We ran DFT (r2SCAN) on FeMn3 (110) in #47 (remark: on (110), N next to Mn, H to Fe and Mn) and found that its adsorption energy ΔE_ads of NH3 dissociated into neighboring fragments, calculated with r2SCAN is -1.79 eV. We ran DFT (r2SCAN) on the (001) surface of La22YThOTe46 in P1 (remark: on the OTe11 side of (001), N next to Th, H to O) and found that its adsorption energy ΔE_ads of NH3 dissociated into neighboring fragments, calculated with r2SCAN is -0.95 eV. When Co2GeMn (110) in #225 is calculated with DFT (r2SCAN) (remark: on (110), next to Co and Mn), the adsorption energy ΔE_ads of NH3 dissociated into neighboring fragments, calculated with r2SCAN is -1.03 eV. We ran DFT (r2SCAN) on N8Nd4SmTa2Tb (20-1) in #5 (remark: on the Nd2TbTaN3 side of (20−1), N next to Nd, H to N) and found that its adsorption energy ΔE_ads of NH3 dissociated into neighboring fragments, calculated with r2SCAN is -1.12 eV.